DFT results

bond cleavage in Mo(NH2)F2* yielding Mo(NH2)F* and F* on the Mo/N-terminated (001) facet of β-phase Mo2N by optB88-vdW//rev-vdW-DF2 (remark: the same calculation in rev-vdW-DF2 missed its lab check) => ETS − EIS, with the adsorbed reactant as initial state 0.40 eV
dissociation of adsorbed cyclo[CH2CH2CH2CH2CH] into cyclo[CH2CH2CH2CHCH]* and H* on Mo(321) by r2SCAN+rVV10//rev-vdW-DF2 (remark: the same calculation in rev-vdW-DF2 missed its lab check) => ETS − EIS, with the adsorbed reactant as initial state 0.15 eV
the reaction H2* → 2 H* on Al/Co-terminated CoAl(110) by RPBE//rev-vdW-DF2 (remark: it probably has a faster way to split; the saddle is mainly another motion than the bond's breaking) => ETS − EIS, with the adsorbed reactant as initial state 0.15 eV, saddle-point energy with respect to the gaseous reactant 0.15 eV
H atom transfer from adsorbed SiHF3 to the Si-terminated Mo3Si(110) surface, leaving SiF3* by rev-vdW-DF2 (remark: this method missed its lab check) => ETS − EIS, with the adsorbed reactant as initial state 0.01 eV, saddle-point energy with respect to the gaseous reactant -0.77 eV
Ru(CH2CHCHCH2)* → Ru(CH2CHCCH2)* + H* on Ru(10-15) by r2SCAN+rVV10//rev-vdW-DF2 (remark: the same calculation in rev-vdW-DF2 missed its lab check) => ETS − EIS, with the adsorbed reactant as initial state 0.98 eV
CH3O* → HCHO* + H* on Ir(111) by RPBE//rev-vdW-DF2 => ETS − EIS, with the adsorbed reactant as initial state 0.28 eV
surface reaction SiBrCH3_ads → CH3_ads + SiBr_ads on TaSi2(10-12), Si termination by optB88-vdW//rev-vdW-DF2 (remark: the same calculation in rev-vdW-DF2 missed its lab check; a lower path, on which other bonds change too, may exist) => ETS − EIS, with the adsorbed reactant as initial state 1.34 eV
C2H4* decomposition to 2 CH2* over Si-terminated PtSi(011) in the b < a < c axis convention by r2SCAN+rVV10//rev-vdW-DF2 (remark: the same calculation in rev-vdW-DF2 missed its lab check) => ETS − EIS, with the adsorbed reactant as initial state 2.39 eV, saddle-point energy with respect to the gaseous reactant 0.25 eV
reaction Rh(cod)(Cp)* → Rh(cyclo[CCHCHCHCH])(cod)* + H* on Rh(211), cod: 1,5-cyclooctadiene by rev-vdW-DF2 (remark: this method missed its lab check) => ETS − EIS, with the adsorbed reactant as initial state 0.47 eV, saddle-point energy with respect to the gaseous reactant -2.70 eV
reaction Ti(N(CH3)2)2(NH)* → Ti(HN(CH3)2)(N(CH3)2)N* on N/Ti-terminated TiN(100) by rev-vdW-DF2 (remark: this method missed its lab check) => ETS − EIS, with the adsorbed reactant as initial state 1.80 eV
C2H2* → 2 CH* on Si/Ti-terminated Ti5Si3(0001) by rev-vdW-DF2 (remark: this method missed its lab check; the program warned about an electronic state; the saddle has no imaginary mode on a rigid slab; the barrier may be too low, as DFT didn't follow the whole path) => ETS − EIS, with the adsorbed reactant as initial state 1.85 eV
RhCl(CO)2* → RhCl(CO)* + CO* step on Si-terminated RhSi(011), MnP prototype, with b < a < c by RPBE//rev-vdW-DF2 (remark: it probably has a faster way to split; DFT didn't follow the whole path) => ETS − EIS, with the adsorbed reactant as initial state 0.13 eV, saddle-point energy with respect to the gaseous reactant -1.87 eV
the reaction Ta(NH)I* → Ta(HI)N* on N-terminated ε-TaN(10-11) by r2SCAN+rVV10//rev-vdW-DF2 (remark: the same calculation in rev-vdW-DF2 missed its lab check; only an estimate, as no saddle converged) => ETS − EIS, with the adsorbed reactant as initial state 2.69 eV
H atom transfer from adsorbed SiH2CH3 to the Si-terminated NbSi2(10-12) surface, leaving SiHCH3* by rev-vdW-DF2 (remark: this method missed its lab check; further bonds break past the saddle) => ETS − EIS, with the adsorbed reactant as initial state 0.06 eV
reaction Al(CH3CH(CH2)CH3)I2* → Al(CH3CH(CH2)CH3)I* + I* on Al-terminated θ-CuAl2(001) by r2SCAN+rVV10//rev-vdW-DF2 (remark: the same calculation in rev-vdW-DF2 missed its lab check) => ETS − EIS, with the adsorbed reactant as initial state 0.22 eV, saddle-point energy with respect to the gaseous reactant -1.85 eV
reaction CH2CHC* → CHCHC* + H* on Si-terminated ZrSi2(021) (axes c < a < b) by optB88-vdW//rev-vdW-DF2 (remark: the same calculation in rev-vdW-DF2 missed its lab check) => ETS − EIS, with the adsorbed reactant as initial state 1.01 eV